Calculated properties

A (001)-oriented surface of Be10Au5Rh7 [Amm2] was studied in r2SCAN meta-GGA (remark: on the RhAu side of (001), with the saddle 0.67 eV below the gas), where its r2SCAN activation energy for H2 dissociation from the gas phase equals 0 eV. Within r2SCAN meta-GGA, a (100)-oriented surface of ZrBr2 (zirconium dibromide) [P-1] (remark: on (100), next to Zr) is found to have a r2SCAN activation energy for H2 dissociation from the gas phase of 1.44 eV and an E_ads(dissociated H2, adjacent fragments, r2SCAN) of -0.13 eV. Within r2SCAN meta-GGA, the (0001) surface of Zr5C4 [R-3m] (remark: on (0001), with the saddle 0.09 eV below the gas) is found to have a r2SCAN activation energy for H2 dissociation from the gas phase of 0 eV. A (10-11)-oriented surface of Nb4TaS4 [R3m] was studied in r2SCAN meta-GGA (remark: on the first side of (10−11), with the saddle 0.45 eV below the gas), where its r2SCAN activation energy for H2 dissociation from the gas phase equals 0 eV. The (1-22) surface of Y6Mg3O2N2H2Se6 [P-1] was studied in r2SCAN meta-GGA (remark: on (1−22), next to N and Y), where its r2SCAN activation energy for H2 dissociation from the gas phase equals 0.25 eV, its kinetic barrier to dissociation of surface-bound H2 with the r2SCAN meta-GGA equals 0.40 eV, its r²SCAN transition state energy for dissociative chemisorption of H2 equals 0.25 eV and its E_ads(dissociated H2, adjacent fragments, r2SCAN) equals -0.20 eV. A (0001)-oriented surface of Hf4InS8 [R-3m] was studied in r2SCAN meta-GGA (remark: on (0001), next to Hf and S), where its r2SCAN activation energy for H2 dissociation from the gas phase equals 2.3 eV, its E_ads(dissociated H2, adjacent fragments, r2SCAN) equals 2.10 eV and its r²SCAN transition state energy for dissociative chemisorption of H2 equals 2.30 eV. Within r2SCAN meta-GGA, a (10-14)-oriented surface of Th2CN [R-3m] (remark: on (10−14), next to Th) is found to have a r2SCAN activation energy for H2 dissociation from the gas phase of 0.03 eV, a kinetic barrier to dissociation of surface-bound H2 with the r2SCAN meta-GGA of 0.19 eV and a r²SCAN transition state energy for dissociative chemisorption of H2 of 0.03 eV. Within r2SCAN meta-GGA, a (210)-oriented surface of Cu2Mg3 [P4_132] (remark: on (210), next to Cu) is found to have a r2SCAN activation energy for H2 dissociation from the gas phase of 0.21 eV, a r²SCAN transition state energy for dissociative chemisorption of H2 of 0.21 eV and an E_ads(dissociated H2, adjacent fragments, r2SCAN) of -0.71 eV. A (0001)-oriented surface of Hf2BBi2 [P-3m1] was studied in r2SCAN meta-GGA (remark: on (0001), nearest to Bi), where its r2SCAN activation energy for H2 dissociation from the gas phase equals 2.23 eV and its r²SCAN transition state energy for dissociative chemisorption of H2 equals 2.23 eV. A (0001)-oriented surface of Pb2Hf4C3 [R-3m] was studied in r2SCAN meta-GGA (remark: on (0001), next to Pb), where its r2SCAN activation energy for H2 dissociation from the gas phase equals 1.62 eV, its r²SCAN transition state energy for dissociative chemisorption of H2 equals 1.62 eV and its E_ads(dissociated H2, adjacent fragments, r2SCAN) equals 1.15 eV. Within the study of a molecule's splitting in DFT (r2SCAN, on a path from the gas that only a learned potential relaxed), the (011) surface of Rh4GaGeAs2 [Pm] (remark: on the As side of (011)) is found to have a r2SCAN activation energy for H2 dissociation from the gas phase of 0 eV. Within r2SCAN meta-GGA, a (010)-oriented surface of GaTcGe [Cmcm] (remark: on (010), next to Ga and Ge) is found to have a r2SCAN activation energy for H2 dissociation from the gas phase of 0.53 eV, a r²SCAN transition state energy for dissociative chemisorption of H2 of 0.53 eV and an E_ads(dissociated H2, adjacent fragments, r2SCAN) of -0.36 eV.